Computed values

We ran LAK + Landauer transport on Cu occupying the Al sublattice at the Σ9 (221)[1-10] symmetric tilt boundary of CsCl-structured RuAl (solute coverage of 1.25 nm⁻²) (remark: the same calculation in r2SCAN missed its lab check on pure metals' clean boundaries; may not be converged) and found that its ΔRA relative to the clean boundary is 0.097 fΩ m², its area-specific resistance is 0.998 fΩ m², its electron reflection coefficient R (mean) is 57.9 % and its Landauer–Büttiker conductance per unit area is 0.5798 ×10¹⁵ S/m². We ran PBEsol + Landauer transport on B at the Σ7 (321)[-111] symmetric tilt grain boundary in fcc Rh (interstitial, 1.23 solute atoms per nm²) (remark: the same calculation in r2SCAN missed its lab check on pure metals' clean boundaries; may not be converged) and found that its ΔRA relative to the clean boundary is -0.009 fΩ m², its area-specific resistance is 0.498 fΩ m², its electron reflection coefficient R (mean) is 53.3 % and its Landauer–Büttiker conductance per unit area is 1.071 ×10¹⁵ S/m². We ran LAK + Landauer transport on O at the asymmetric 52.2° grain boundary (3 -4 0)/(2 -11 10) (Σ75) in bcc Mo (lowest arrangement found, 2.69 solute atoms per nm²) (remark: the same calculation in r2SCAN missed its lab check on pure metals' clean boundaries; the solute changed the boundary's structure) and found that its ΔRA relative to the clean boundary is 0.123 fΩ m², its area-specific resistance is 1.12 fΩ m², its electron reflection coefficient R (mean), (3 -4 0) side incidence is 56.4 %, its electron reflection coefficient R (mean), (2 -11 10) side incidence is 55.7 % and its Landauer–Büttiker conductance per unit area is 0.4994 ×10¹⁵ S/m². We ran PBEsol + Landauer transport on Si substituting for Ni at the Σ3 (112)[1-10] symmetric tilt grain boundary in CsCl-type NiAl (4.98 solute atoms per nm²) (remark: the same calculation in r2SCAN missed its lab check on pure metals' clean boundaries; the solute changed the boundary's structure; may not be converged) and found that its ΔRA relative to the clean boundary is 0.493 fΩ m², its area-specific resistance is 0.774 fΩ m², its electron reflection coefficient R (mean) is 44.9 % and its Landauer–Büttiker conductance per unit area is 0.5800 ×10¹⁵ S/m². We ran PBEsol + Landauer transport on Al at the Σ11 (113)[1-10] symmetric tilt grain boundary in fcc Cu (substituting for Cu, 4.72 solute atoms per nm²) (remark: the same calculation in r2SCAN missed its lab check on pure metals' clean boundaries; may not be converged) and found that its ΔRA relative to the clean boundary is 0.0936 fΩ m², its area-specific resistance is 0.159 fΩ m², its electron reflection coefficient R (mean) is 15.3 % and its Landauer–Büttiker conductance per unit area is 0.9628 ×10¹⁵ S/m². When interstitial O at the asymmetric 53° grain boundary (12 -10 -2 3)/(-4 -6 10 13) in hcp Ru (site ranked 47 of 161 from the most stable by a learned potential, 0.77 solute atoms per nm²) is calculated with PBEsol + Landauer transport (remark: the same calculation in r2SCAN missed its lab check on pure metals' clean boundaries), the ΔRA relative to the clean boundary is 0.051 fΩ m², the area-specific resistance is 0.838 fΩ m², the ⟨R⟩ from the (12 -10 -2 3) grain side is 53.5 %, the ⟨R⟩ from the (-4 -6 10 13) grain side is 60.4 % and the Landauer–Büttiker conductance per unit area is 0.6794 ×10¹⁵ S/m². When Ti at the Σ3 (111)[1-10] symmetric tilt grain boundary (coherent twin) in fcc Ir (substituting for Ir, 3.12 solute atoms per nm²) is calculated with r2SCAN + Landauer transport (remark: this method missed its lab check on pure metals' clean boundaries; may not be converged), the ΔRA relative to the clean boundary is 0.247 fΩ m², the area-specific resistance is 0.345 fΩ m², the electron reflection coefficient R (mean) is 39.4 % and the Landauer–Büttiker conductance per unit area is 1.142 ×10¹⁵ S/m². We ran r2SCAN + Landauer transport on the Σ5 (310) symmetric tilt grain boundary about the [001] axis in L12 Al₃Sc, with Ti substituting for Al (solute coverage of 0.95 nm⁻²) (remark: this method missed its lab check on pure metals' clean boundaries; what a magnetic solute adds depends strongly on the functional; the functionals differ on the solute's moment; may not be converged) and found that its ΔRA relative to the clean boundary is 0.1 fΩ m², its area-specific resistance is 1.89 fΩ m², its electron reflection coefficient R (mean) is 52.2 % and its Landauer–Büttiker conductance per unit area is 0.2766 ×10¹⁵ S/m². We ran r2SCAN + Landauer transport on the MnP-type NiSi (110) twin boundary with Mn in place of Si (solute coverage of 2.94 nm⁻²) (remark: this method missed its lab check on pure metals' clean boundaries; what a magnetic solute adds depends strongly on the functional; may not be converged) and found that its ΔRA relative to the clean boundary is 0.48 fΩ m², its area-specific resistance is 1.65 fΩ m², its electron reflection coefficient R (mean) is 49.9 % and its Landauer–Büttiker conductance per unit area is 0.3029 ×10¹⁵ S/m². We ran LAK + Landauer transport on the (101) symmetric tilt grain boundary about the [010] axis in θ-CuAl₂, with Mg replacing Cu (solute coverage of 4.34 nm⁻²) (remark: the same calculation in r2SCAN missed its lab check on pure metals' clean boundaries; a lower structure of the clean boundary exists; the solute changed the boundary's structure; may not be converged) and found that its ΔRA relative to the clean boundary is 0.175 fΩ m², its area-specific resistance is 0.852 fΩ m², its electron reflection coefficient R (mean) is 44.9 % and its Landauer–Büttiker conductance per unit area is 0.5272 ×10¹⁵ S/m². We ran PBEsol + Landauer transport on the C54 TiSi₂ (113) twin boundary with S substituting for Si (1.4 solute atoms nm⁻², cell setting with a shortest and c longest) (remark: the same calculation in r2SCAN missed its lab check on pure metals' clean boundaries; may not be converged) and found that its ΔRA relative to the clean boundary is 0.4 fΩ m², its area-specific resistance is 2.05 fΩ m², its electron reflection coefficient R (mean) is 55.2 % and its Landauer–Büttiker conductance per unit area is 0.2688 ×10¹⁵ S/m².